Computed values

| formula | symmetry | method | remark | E_f [eV per atom] |
|---|---|---|---|---|
| VSTe | P-6m2 | SevenNet-0 (machine-learned potential) | doubtful: it includes the strain energy of another functional's geometry | -0.55 |
| Mn2IrIn | F-43m, no. 216 | AM05 | not the ground state | 0.14 |